free-standing HfO2 slab (parent phase: polar orthorhombic Pca21, orientation: (011), cation layers: 8), polar c axis, in-plane lattice parameters relaxed, as-cut surface areas, clean surfaces, faces labeled by the as-cut polarization / PBEsol on r2SCAN+rVV10 geometries (remark: not checked against measurements) / E_rel of the parent crystal (reference: bulk monoclinic P21/c): 60.0 meV per cation